At the HSE06-D3//r2SCAN+rVV10 level, GaEt3 adsorbed on bare GaAs(110) (coverage 0.74 per nm², reacted: split into GaC4H10 (on As) and C2H5 (on Ga), 1 Ga-C bond opened) (remark: the same calculation in r2SCAN+rVV10 missed its lab check; other products may be lower) shows a reactive chemisorption energy, gas-phase reference (negative = exothermic) of -1.98 eV.

At the rev-vdW-DF2//r2SCAN+rVV10 level, EtSH adsorbed on bare Si(111), with adatoms and rest atoms (2×2) (coverage 0.65 per nm², reacted: split into C2H5S (on Si) and H (on Si), 1 S-H bond opened) (remark: the same calculation in r2SCAN+rVV10 missed its lab check; other products may be lower) shows a reactive chemisorption energy, gas-phase reference (negative = exothermic) of -2.26 eV.

According to rev-vdW-DF2, HMDS on bare Ti(0001) (coverage 0.84 per nm², reacted: split into Si2C6H12N (on Ti) and 7 × H (on Ti), 6 C-H and 1 N-H bonds opened) (remark: the same calculation in r2SCAN+rVV10 missed its lab check; the program warned about an electronic state; other products may be lower) has a reactive chemisorption energy, gas-phase reference (negative = exothermic) of -7.84 eV.

At the r2SCAN+rVV10 level, Hf(NMe2)4 adsorbed on AlN(10-10), with one OH on each top Al and one H on each top N (coverage 1.08 per nm², reacted: split into HfC6H18N3 (on O) and C2H7N (with H from the surface, unbound), 1 Hf-N bond opened) (remark: not checked against measurements; the surface is metastable, as it has a lower form; other products may be lower) shows a reactive chemisorption energy, gas-phase reference (negative = exothermic) of -2.54 eV.

According to HSE06-D3//r2SCAN+rVV10, acetic acid adsorbed on bare anatase TiO2(001) (coverage 0.78 per nm², reacted: split into C2H3O2 (on Ti) and H (on O), 1 O-H bond opened) (remark: the real surface's reconstruction is left out; the surface is metastable, as it has a lower form; other products may be lower) has a reactive chemisorption energy, gas-phase reference (negative = exothermic) of -2.95 eV.

According to RPBE-D3//r2SCAN+rVV10, F2-adsorbed hydroxylated wurtzite ZnO(0001) slab with 5.6 bridging OH/nm² (coverage 0.92 per nm², reacted: split into 2 × F (on Zn), 1 F-F bond opened) (remark: not checked against measurements; a self-trapped state could be lower; the gap nearly closes, so it's sensitive to the cell and method; the slab has an unscreened polarization field) has a reactive chemisorption energy, gas-phase reference (negative = exothermic) of -3.83 eV.

According to r2SCAN+rVV10, Si2H6 adsorbed on the clean GaN(10-10) surface (coverage 1.01 per nm², reacted: split into Si2H4 (on N) and 2 × H (on Ga), 2 Si-H bonds opened) (remark: not checked against measurements; other products may be lower) has a reactive chemisorption energy, gas-phase reference (negative = exothermic) of -4.46 eV.

According to r2SCAN+rVV10, GaMe3 adsorbed on bare monoclinic WO3(001) (coverage 0.92 per nm², reacted: split into GaC2H6 (on O) and CH3 (on O), 1 Ga-C bond opened) (remark: not checked against measurements; electrons probably enter the slab's conduction band, so it's sensitive to the cell and method; other products may be lower) has a reactive chemisorption energy, gas-phase reference (negative = exothermic) of -1.79 eV.

At the HSE06-D3//r2SCAN+rVV10 level, XeF2 adsorbed on the clean MgO(100) surface (coverage 0.71 per nm², reacted: split into Xe (unbound) and 2 × F (on Mg), 2 Xe-F bonds opened) (remark: not checked against measurements; other products may be lower) shows a reactive chemisorption energy, gas-phase reference (negative = exothermic) of -1.27 eV.

At the rev-vdW-DF2//r2SCAN+rVV10 level, WF6 adsorbed on hydroxylated α-Al2O3(0001), with 5.1 terminal OH and 5.1 bridging OH per nm² (coverage 0.73 per nm², reacted: WOF6 (with O from the surface, on Al)) (remark: not checked against measurements; other products may be lower) shows a reactive chemisorption energy, gas-phase reference (negative = exothermic) of -1.24 eV.

At the rev-vdW-DF2//r2SCAN+rVV10 level, SiH3(NiPr2) adsorbed on hydroxylated bixbyite In2O3(111), with 3.4 bridging OH per nm² (coverage 0.56 per nm², reacted: split into SiH2 (on O) and C6H15N (unbound), 1 Si-H and 1 Si-N bonds opened and 1 N-H bond formed) (remark: not checked against measurements; electrons probably enter the slab's conduction band, so it's sensitive to the cell and method; other products may be lower) shows a reactive chemisorption energy, gas-phase reference (negative = exothermic) of -2.34 eV.

At the HSE06-D3//r2SCAN+rVV10 level, CH2 adsorbed on α-cristobalite SiO2(101) with a mixed termination of 2.4 trimethylsiloxy and 2.4 OH nm⁻² (coverage 0.61 per nm², reacted: C2H5 (with CH3 from the surface, on Si)) (remark: not checked against measurements; one of several forms of this termination; other products may be lower) shows a reactive chemisorption energy, gas-phase reference (negative = exothermic) of -4.42 eV.

According to RPBE-D3//r2SCAN+rVV10, hexafluorobutadiene adsorbed on hydroxylated monoclinic HfO2(001), with 7.6 bridging OH per nm² (coverage 0.95 per nm², reacted: C4HF6 (with H from the surface, on Hf and O)) (remark: not checked against measurements; other products may be lower) has a reactive chemisorption energy, gas-phase reference (negative = exothermic) of -0.97 eV.

According to r2SCAN+rVV10, CF2(ads) on the clean (001) surface of tetragonal W2N isotypic with β-Mo2N (coverage 0.68 per nm², reacted: split into CF (on W) and F (on W), 1 C-F bond opened) (remark: this method missed its lab check; the surface is metastable, as it has a lower form; other products may be lower) has a reactive chemisorption energy, gas-phase reference (negative = exothermic) of -5.32 eV.

According to ωB97M-V//r2SCAN+rVV10, Zr(NEtMe)4 adsorbed on Si0.5Ge0.5(100), with OH on each dimer's Si and H on its Ge, on alternate sides of the row (coverage 0.41 per nm², reacted: ZrC12H33N4 (with H from the surface, on O)) (remark: not checked against measurements; one random arrangement of the alloy; other products may be lower) has a reactive chemisorption energy, gas-phase reference (negative = exothermic) of -2.51 eV.

According to r2SCAN+rVV10, NO adsorbed on Ge(100)-(2×1), with one OH and one H on each dimer, and every OH on the same side of the row (coverage 0.78 per nm², reacted: its N on 2 Ge, inserted into a surface bond, and in the surface 1 Ge-Ge bond opened) (remark: not checked against measurements; other products may be lower) has a reactive chemisorption energy, gas-phase reference (negative = exothermic) of -0.91 eV.